formula; symmetry; case; functional; result; expt.
MoS2SnTe2; P-6m2, hexagonal; -; rVV10; lowest optical phonon at the zone centre (negative if imaginary) -47.61 cm⁻¹; -
2H-SnS2; P-3m1; -; r2SCAN+D3(BJ); lowest optical phonon at the zone centre (negative if imaginary) 209.4 cm⁻¹; -
KBe2BO3F2; R32; -2.25% biaxial strain in the (10-10) plane; PBEsol; "lowest optical phonon at the zone centre (negative if imaginary) 69.51 cm⁻¹; mean electronic relative permittivity 2.252; long-wavelength refractive index (mean over directions) 1.501"; unstrained KBe2BO3F2 (R32): refractive index 1.41 (at 400 nm, along c)
SrAl2O4; P6322; -; MACE-MPA-0 (machine-learned potential); lowest optical phonon at the zone centre (negative if imaginary) -108.3 cm⁻¹; -
Nb3Ta2Ti; R-3m, rhombohedral; in the unit cell of Ta2Nb3V; PET-OMat-S (machine-learned potential); lowest optical phonon at the zone centre (negative if imaginary) 85.73 cm⁻¹; -
MoPt2Al; P4/mmm; -; r2SCAN; lowest optical phonon at the zone centre (negative if imaginary) 80.07 cm⁻¹; -
Cd5S3Se2; I-4m2, tetragonal; -; LDA; lowest optical phonon at the zone centre (negative if imaginary) 29.69 cm⁻¹; -
K4Sb2Zn; R-3m, rhombohedral; -; HSE06; lowest optical phonon at the zone centre (negative if imaginary) 25.45 cm⁻¹; -
MgN2Sn; I41/amd, tetragonal; -; HSE06; lowest optical phonon at the zone centre (negative if imaginary) 162.8 cm⁻¹; -
Hf3Si2; P4/mbm, tetragonal; -2% (110) biaxial strain; r2SCAN; lowest optical phonon at the zone centre (negative if imaginary) 102.4 cm⁻¹; -
BaO8SSeSr; P3m1, trigonal; -; PBEsol; "lowest optical phonon at the zone centre (negative if imaginary) -64.30 cm⁻¹; mean electronic relative permittivity 2.601; long-wavelength refractive index (mean over directions) 1.613; birefringence (extraordinary less ordinary index) -0.030"; -
Rh2CdSn3; Fmmm; -; PBEsol; lowest optical phonon at the zone centre (negative if imaginary) -66.17 cm⁻¹; -
AsClSe; P3m1, trigonal; +3% biaxial strain parallel to (0001), zero out-of-plane strain; LDA; lowest optical phonon at the zone centre (negative if imaginary) 103.7 cm⁻¹; -
chalcopyrite CdGeP2; I-42d; -1% biaxial strain in the (001) plane; PET-OMat-S (machine-learned potential); lowest optical phonon at the zone centre (negative if imaginary) 60.15 cm⁻¹; -
PSeTi; Immm, orthorhombic; -; PET-OMat-S (machine-learned potential); lowest optical phonon at the zone centre (negative if imaginary) 129.8 cm⁻¹; -
Ir4P4STe3; R3, rhombohedral; +3% biaxial strain parallel to (0001), zero out-of-plane strain; MACE-MPA-0 (machine-learned potential); lowest optical phonon at the zone centre (negative if imaginary) 91.56 cm⁻¹; -
GaGeO3; P-31m, trigonal; -; PBEsol; "lowest optical phonon at the zone centre (negative if imaginary) 168.3 cm⁻¹; mean electronic relative permittivity 4.008; mean lattice thermal conductivity at 300 K 31.95 W/(m K); lattice thermal conductivity across the c axis at 300 K 38.44 W/(m K); mean lattice thermal conductivity at 300 K with a single isotope of each element 32.70 W/(m K); long-wavelength refractive index (mean over directions) 2.002"; -
AlHfO6Sr2; Fm-3m, cubic; -; MACE-MPA-0 (machine-learned potential); lowest optical phonon at the zone centre (negative if imaginary) 52.38 cm⁻¹; -
Fe2NaSe4Tl; C2, monoclinic; in the unit cell of NaTlFe2S4; PBEsol; lowest optical phonon at the zone centre (negative if imaginary) 35.46 cm⁻¹; -
Ge2Rh; I4/mcm, tetragonal; -; HSE06; lowest optical phonon at the zone centre (negative if imaginary) 105.6 cm⁻¹; -
Ag4ScY; C2/m, monoclinic; +1.5% biaxial strain parallel to (010), zero out-of-plane strain; SevenNet-0 (machine-learned potential); lowest optical phonon at the zone centre (negative if imaginary) 63.88 cm⁻¹; -
Cu3MgTi2; P4/mmm, tetragonal; -; r2SCAN; lowest optical phonon at the zone centre (negative if imaginary) 104.1 cm⁻¹; -
C3Ga4; R-3m, rhombohedral; +0.8% (0001) biaxial strain; r2SCAN; lowest optical phonon at the zone centre (negative if imaginary) 98.07 cm⁻¹; -
AlAs6Ga5; C222, orthorhombic; -; PET-OMat-S (machine-learned potential); "lowest optical phonon at the zone centre (negative if imaginary) 71.18 cm⁻¹; mean lattice thermal conductivity at 300 K 22.88 W/(m K); mean lattice thermal conductivity at 300 K with a single isotope of each element 23.19 W/(m K)"; -
MgCdInBi; Pmmm; -1.6% uniaxial strain along [001]; PBEsol; lowest optical phonon at the zone centre (negative if imaginary) 12.58 cm⁻¹; -
AgTe2Y; P-3m1, trigonal; -; PBEsol; lowest optical phonon at the zone centre (negative if imaginary) 60.70 cm⁻¹; -
Br2CY2; R-3m, rhombohedral; shear strain of +3.6% between the [11-20] and [0001] directions; LDA; lowest optical phonon at the zone centre (negative if imaginary) 80.27 cm⁻¹; -
Mg3S2Se2Zn; R3m, rhombohedral; -; r2SCAN+D3(BJ); "lowest optical phonon at the zone centre (negative if imaginary) 41.81 cm⁻¹; mean electronic relative permittivity 4.426; long-wavelength refractive index (mean over directions) 2.104; birefringence (extraordinary less ordinary index) -0.024"; -
Mg3O5Zn2; Immm, orthorhombic; -; PBEsol; "lowest optical phonon at the zone centre (negative if imaginary) 127.1 cm⁻¹; mean lattice thermal conductivity at 300 K 11.93 W/(m K); mean lattice thermal conductivity at 300 K with a single isotope of each element 12.14 W/(m K)"; -
Ge2HfMo; R-3m, rhombohedral; -; PET-MAD-S 1.6 (machine-learned potential); lowest optical phonon at the zone centre (negative if imaginary) 115.0 cm⁻¹; -
CuO3Sr2; Immm, orthorhombic; -1% (010) biaxial strain; r2SCAN; lowest optical phonon at the zone centre (negative if imaginary) 122.2 cm⁻¹; -
L12 Ir3Ti; Pm-3m, cubic; +2% biaxial strain parallel to (111), zero out-of-plane strain; PBEsol; lowest optical phonon at the zone centre (negative if imaginary) 116.8 cm⁻¹; -